Computed values

crystal  space group  system  functional  remark  result
Ca₅SbP₂  #140  -  r²SCAN+rVV10  -  mean atomic volume 26.6 Å^3/atom
Sc₈IrAu₂  #12  197Au Mössbauer parameters  r²SCAN  -  Mössbauer quadrupole splitting of gold -2.15 mm/s; zz component of the Au electric-field-gradient tensor in its principal axis system -19.4 ×10²¹ V/m²; quadrupole asymmetry parameter for gold 0.51
AgP₂O₆  #63  temperature: 600 K  r²SCAN  -  lattice thermal conductivity κ_L 2.8 W m⁻¹ K⁻¹; phonon thermal conductivity of the isotopically pure crystal 2.8 W m⁻¹ K⁻¹; κ_ph with boundary scattering for 100 nm grains 2.7 W m⁻¹ K⁻¹; phononic thermal diffusivity 1.0 mm²/s; C_V 2.82 MJ/(m³ K); anharmonic linewidth/frequency (heat-capacity-weighted, %) 4.6
a-Sc₀.₇Ga₀.₃O₁.₅ in contact with InGaAs₂  -  -  r²SCAN  a learned potential made the glass; this method failed its lab check  gate dielectric density 4.095 g/cm³; relative permittivity of the insulating film at optical frequencies 3.966
BiSb₃S₆  #11  -  r²SCAN+rVV10 and r²SCAN  -  effective mass of the hole polaron 3.4 m_e
a-Sc₀.₈Pr₀.₂O₁.₅ in contact with GaN  -  -  r²SCAN with hybrid band edges  a learned potential made the glass; 4f levels left out; this method missed its lab check  valence band offset E_v(GaN) − E_v(Sc₀.₈Pr₀.₂O₁.₅) 0.802 eV
Ti₂Mn₂Ir₂ZnAl  #115  -  r²SCAN  -  size of the Ir NMR quadrupolar coupling C_Q 58.1 MHz; position of the highest-frequency peak in the iridium NQR spectrum 29.8 MHz
TiS3  Cmcm  -  HSE06 + spin-orbit coupling  -  S_b (undoped, 600 K) -5 μV/K